Calculations on Cd2SeS in Pmc21 with HSE06 hybrid DFT yield a calculated minimum direct band gap of 1.814 eV, a hole effective mass mh* harmonically averaged over directions of 0.403 m_e and a median energy of optical excitations of 6.466 eV.
Calculations on CoPd in R-3m, No. 166 (under 12 GPa) with GGA-PBEsol yield a ΔV/V of -4.828 %.
With SevenNet-l3i5 (machine-learned potential), we obtain for SnGeSi4 in P-3m1, No. 164 a polycrystalline shear modulus in the Voigt-Reuss-Hill approximation of 34.86 GPa, a Hill-averaged Young's modulus of 90.31 GPa, a single-crystal elastic constant C11 of 127.4 GPa, a single-crystal elastic constant C12 of 53.41 GPa, a single-crystal elastic constant C13 of 44.96 GPa and a single-crystal elastic constant C33 of 120.8 GPa.
Calculations on HfZrPdS6 in P1, No. 1 ((010) plane strained biaxially by -2%) with r2SCAN+D3(BJ) (remark: doubtful) yield a hole effective mass mh* harmonically averaged over directions of 1.059 m_e.
With DFT-LDA, we obtain for CsTlTcFCl5 in P42mc, No. 105 (remark: doubtful: it includes the strain energy of another functional's geometry) an E − E(Imm2 ordering) of -3.866 meV/atom.
Calculations on C14H14Br2N2OZn in P-1 with evGW0@r2SCAN yield a calculated minimum direct band gap of 4.315 eV.
Experimentally, SrO (Fm-3m) has a shear modulus of 59 GPa (cubic, 293 K, polycrystal average from single-crystal data), a Young's modulus of 142.3 GPa (300 K, Hill average of single-crystal elastic constants), a Poisson's ratio of 0.212 (300 K, Hill average of single-crystal elastic constants), a longitudinal speed of sound of 5.771 km/s (rock salt, single crystal, 298 K, Hill average from single-crystal constants, ultrasonic pulse), a transverse speed of sound of 3.43 km/s (rock salt, polycrystal) and a Debye temperature of 438.5 K (rock salt, 296 K, from elastic constants, Hill average of single-crystal elastic constants, ultrasonic pulse). With optB88-vdW, we obtain for rock-salt SrO in Fm-3m, No. 225 a polycrystalline shear modulus in the Voigt-Reuss-Hill approximation of 65.03 GPa, a Hill-averaged Young's modulus of 159.8 GPa, a Poisson's ratio from the Hill-averaged bulk and shear moduli of 0.229, a longitudinal wave velocity of the polycrystalline aggregate of 6.080 km/s, a transverse sound velocity vt of the polycrystalline aggregate of 3.606 km/s and a θD^el of 460.6 K.
Calculations on MgPb3Se2Te2 in Cmm2, No. 35 with mBJ yield a lowest photon energy hν with α ≥ 10 μm⁻¹ of 1.874 eV, a 589 nm reflectivity of 45.66 %, a real part of the complex refractive index at 589 nm of 4.961, a 589 nm extinction coefficient of 0.994 and a 193 nm extinction coefficient of 1.554.
Measurements on MnO2 (I4/m) find a density of 4.21 g/cm³ (α) and a = 9.878, c = 2.865 Å (α (hollandite type)). With r2SCAN meta-GGA, we obtain for MnO2 in I4/m (remark: not the ground state) a crystal density of 4.276 g/cm³, a mean nearest-neighbor separation of 1.888 Å, an a-axis length of 9.725 Å, a c lattice constant of 2.856 Å and an avg. NN distance at the Mn site (6 neighbors) of 1.893 Å.
With GGA-PBEsol, we obtain for Ag2MnSeO6 in R3, No. 146 (ferromagnetic alignment) a maximum site-projected spin moment of 2.586 μB.
With PET-OMat-S+D3(BJ) (machine-learned potential), we obtain for Ca2CrO3I in P4/nmm, No. 129 a V/N of 16.7 Å³/atom.
Calculations on NiAg8In5 in Amm2, No. 38 (under 20 GPa) with r2SCAN meta-GGA yield a longest Ni–neighbour distance in the first coordination sphere of 2.940 Å and a ΔV/V of -14.00 %.
Calculations on Ca2TeSe2 in I4/mmm, No. 139 with GGA-PBEsol yield a formation energy from the elements of -1.42 eV/atom.
With r2SCAN meta-GGA, we obtain for Y3GaSe4S2 in P1, No. 1 ((001) plane strained biaxially by +3.6%) a longest Ga–neighbour distance in the first coordination sphere of 2.440 Å and a (001) out-of-plane strain of -3.018 %.
With SevenNet-0 (machine-learned potential), we obtain for CdGd3O in R-3m, No. 166 a single-crystal elastic constant C44 of 30.85 GPa, a Γ-point frequency of the computational cell's topmost phonon branch of 270.5 cm^-1, a Poisson's ratio from the Hill-averaged bulk and shear moduli of 0.322, a longitudinal wave velocity of the polycrystalline aggregate of 3.420 km/s, a transverse sound velocity vt of the polycrystalline aggregate of 1.754 km/s and a θD^el of 205.8 K.
With HSE06 hybrid DFT, we obtain for NaHoO2 in R-3m, No. 166 a calculated band-gap energy of 5.62 eV.
Calculations on MgHg3Se4 in Pc, No. 7 with SevenNet-l3i5 (machine-learned potential) yield a formation energy from the elements of -0.45 eV/atom.
Calculations on TiCo2NiSi5 in P3m1, No. 156 (-0.8% [11-20] uniaxial strain) with r2SCAN meta-GGA yield a 589 nm reflectivity of 39.67 %, a real part of the complex refractive index at 589 nm of 3.624, a 589 nm extinction coefficient of 1.626, a real part of the complex refractive index at 193 nm of 1.923 and a 193 nm extinction coefficient of 2.777.
Calculations on Ba2ScNbO6 in Amm2, No. 38 (under biaxial strain of -4.5% in the (010) plane, other dimensions fixed) with GGA-PBEsol yield a calculated minimum direct band gap of 0.739 eV.
With GGA-PBEsol, we obtain for Mo4CoNi3Si4 in Pm, No. 6 a formation energy from the elements of -0.55 eV/atom.
With PET-OMat-S (machine-learned potential), we obtain for Sc3Ti5C8 in R-3m, No. 166 a V/N of 11.1 Å³/atom.
Calculations on Be2Cd3Se4Te in Imm2, No. 44 with r2SCAN meta-GGA yield a V/N of 25.0 Å³/atom.
With TASK, we obtain for CaIn2Po4 in I422 a hole effective mass mh* harmonically averaged over directions of 0.222 m_e.
Calculations on AgAlGeS4 in P1 with mBJ yield a lowest photon energy hν with α ≥ 10 μm⁻¹ of 3.010 eV, a 589 nm reflectivity of 18.64 %, a real part of the complex refractive index at 589 nm of 2.512, a 589 nm extinction coefficient of 0.129, a real part of the complex refractive index at 193 nm of 2.593 and a 193 nm extinction coefficient of 1.197.
Calculations on Y3Ni4Zn2 in C2/m, No. 12 (same cell size and shape as Sc3Ni4Zn2) with mBEEF yield a calculated band-gap energy of 0.00 eV.
Calculations on C10H10O4Te2 in P-1, No. 2 with SG4 yield a hole effective mass mh* harmonically averaged over directions of 1.298 m_e.
Calculations on CuCdGe2As4 in I-4, No. 82 ((001) plane strained biaxially by -1.2%) with GGA-PBEsol yield a calculated band-gap energy of 0.00 eV.
Calculations on D022 VAl3 ((110) plane strained biaxially by -1%) with r2SCAN meta-GGA yield a N(E) within ~0.2 eV of EF of 0.210 states/eV per atom, an average vF of 2.031 10⁵ m/s, an E(ε) − E(0) of 3.286 meV/atom and a mean biaxial stress (tension positive) of -3.663 GPa.
Calculations on Sr2PtLi in R3m with PET-MAD-S 1.6 (machine-learned potential) yield a single-crystal elastic constant C44 of 8.12 GPa, a Poisson's ratio from the Hill-averaged bulk and shear moduli of 0.284, a longitudinal wave velocity of the polycrystalline aggregate of 2.876 km/s, a transverse sound velocity vt of the polycrystalline aggregate of 1.579 km/s and a θD^el of 163.5 K.
With mBEEF, we obtain for C30H12O4 in P-1, No. 2 (remark: doubtful) an effective mass of electrons of 3.18 m_e.
Calculations on Ir3AgCu2Al2 in Pmmm, No. 47 with rMGGAC yield a N(E) within ~0.2 eV of EF of 0.420 states/eV per atom.
Calculations on USbS in P4/nmm, No. 129 with HSE06 hybrid DFT yield a magnetic moment of 0.97 μB/atom.